Calculated properties

PdSrSb2O6 (No. 146); PET-OMat-S (machine-learned potential); volume 15.7 Å³/atom
zirconium niobium nitride Zr4NbN4 (No. 87), keeping the Ti4NbN4 lattice; r²SCAN+SOC; near-Fermi-level density of states (DOS, window half-width ≈ 0.2 eV) 0.307 states/eV per atom
intermetallic FeCo2Rh (No. 119), keeping the FeIr2Rh lattice; v2-sregTM; magnetic moment per atom 1.87 μB per atom
intermetallic Ta4Pd (No. 87), P = 10 GPa; HSE06; volume 16.7 Å³/atom
Zr3Ru2Pt (P4/mmm), +3% biaxial strain in the (001) plane, other dimensions held; r2SCAN; average nearest-neighbor distance ⟨dNN⟩ 2.893 Å; distance from platinum to the closest atom in its first coordination shell 2.940 Å; distance from platinum to the furthest atom in its first coordination sphere 3.388 Å
barium iridium aluminum oxide BaIrAlO6 (No. 162); PBEsol; near-Fermi-level density of states (DOS, window half-width ≈ 0.4 eV) 0.789 states/eV per atom; spin polarization near the Fermi level -0.16 %; highest spin moment of any atom 0.097 Bohr magnetons; total-energy difference E − E(ordered P312) 205.7 meV/atom
PbSnSi4CGe5 (No. 146); optB86b-vdW; near-Fermi-level density of states (DOS, window half-width ≈ 0.4 eV) 0.220 states/eV per atom
palladium silver bromide PdAgBr6 (No. 12), (001) biaxial strain, ε = +1.5%; r²SCAN+D3(BJ); distance from palladium to the furthest atom in its first coordination sphere 2.514 Å; relative change in the (001) interplanar spacing -0.611 %
YAu2Zn5 (Immm), +0.75% biaxial strain in the (001) plane; PET-OMAD-S (machine-learned potential); volume 17.4 Å³/atom
scandium gallium tungsten oxide ScGaWO6 (No. 163); HSE06 (remark: doubtful); electron effective mass 0.98 mₑ
magnesium copper mercury oxide Mg2CuHg3O6 (No. 12); r2SCAN; magnetic moment per atom 0.08 μB per atom
intermetallic Sc3MnPd4 (No. 123); MACE-MPA-0 (machine-learned potential); elastic stiffness constant C11 77.62 GPa; elastic stiffness constant C12 81.91 GPa; elastic stiffness constant C13 77.22 GPa; elastic stiffness constant C33 130.0 GPa; elastic stiffness constant C44 43.58 GPa
Ba3Fe2PbO9 (P-3m1); r2SCAN; magnetic moment per atom 0.53 μB per atom
SmSF (P4/nmm), at 12 GPa; mTASK; near-Fermi-level density of states (DOS, window half-width ≈ 0.2 eV) 0.907 states/eV per atom; spin polarization near the Fermi level 99.96 %; highest spin moment of any atom 5.073 Bohr magnetons
sodium indium fluoride Na5InF8 (No. 82); HSE06; calculated minimum direct band gap 6.843 eV; ΔE (vs. R-3m phase) 39.11 meV/atom
DyCoGa5 (P4/mmm); PBEsol+SOC; near-Fermi-level density of states (DOS, window half-width ≈ 0.2 eV) 1.022 states/eV per atom; highest spin moment of any atom 4.548 Bohr magnetons; largest magnitude of the atomic orbital moment μL 2.487 Bohr magnetons